Simulation summary

HfZrO4 (Pc), Al on Hf's site next to Si on Hf's site, polar orthorhombic phase, Hf and Zr in alternate (001) planes, charge 0, spin 1/2, about C1 symmetry, nucleus: Hf with 7 O at 2.05 to 2.37 Å, 3.6 Å from the atom with the most spin
functional: r²SCAN on HSE06 geometries
remark: a lower, rearranged state exists; the isotropic part lacks core polarization
¹⁷⁷Hf isotropic hyperfine parameter a_iso: -9.03 MHz
axial part (A∥ − A_iso)/2 of the ¹⁷⁷Hf hyperfine tensor: 0.70 MHz

scission of surface-bound RuCl(CO)₃ into surface-bound RuCl(CO)₂ and CO on the Al/Ru termination of RuAl(110)
functional: harmonic transition-state theory on rev-vdW-DF2
remark: this method missed its lab check on barriers
log10 of the forward rate constant in s⁻¹ at 200 °C: 11.8
log10 of the forward rate constant in s⁻¹ at 300 °C: 12.0
log10 of the forward rate constant in s⁻¹ at 400 °C: 12.2
log₁₀(k_−1/s⁻¹), reverse step, per site with θ = 1 for each reacting adsorbate, T = 300 °C: 10.0

H₂O₂-induced oxidation in water of the Al–As linkage in an AlCl₂(H₂O)–AsH₂ cluster representing AlAs, 3 extra explicit H2O, [etchant] = 1 M, multistep oxidation pathway
functional: LC-ωPBE-D3(BJ)/SMD//B3LYP-D4
remark: this method missed its lab check; includes the metal's uptake of water; the metal may hold too few waters
ΔG of the reactant complex vs. separated reactants (25 °C): -0.5 kJ mol⁻¹
ΔG‡ of the first step (H transfer) measured from the separated reactants at 25 °C: 29.6 kJ mol⁻¹
G_rel(INT1), separated-reactant reference, intact bond and no new group other than water on the metal, 25 °C: -53.6 kJ mol⁻¹
Gibbs free energy of TS2 (Al–O bond formation) relative to the separated reactants at 25 °C: -18.4 kJ mol⁻¹
relative free energy of the bond-intact second intermediate bearing a new non-aqua ligand on the metal (25 °C, sum of isolated reactants set to zero): -41.5 kJ mol⁻¹
Gibbs energy ΔG of transition state 3 (involving 2 hydrogen transfers) at 25 °C referenced to the reactants at infinite separation: -15.3 kJ mol⁻¹

an O vacancy near the interface of amorphous Al2O3 on ZnO(11-20), 2.3 Å into the ZnO from interface 1, total charge +2, reaction: H in the O vacancy + H on a nearby anion → the vacancy + H2
functional: HISS
remark: one path at one site in one model; the H2 is bound to the site; a doubtful saddle; no saddle lies above both ends; not checked against measurements
activation energy of the forward reaction: 1.25 eV